DFT results

L12 Pt3Pb (space group Pm-3m) (on the lattice of Pt3Sn) was studied in SevenNet-l3i5 (machine-learned potential), where its bulk modulus B equals 236 GPa.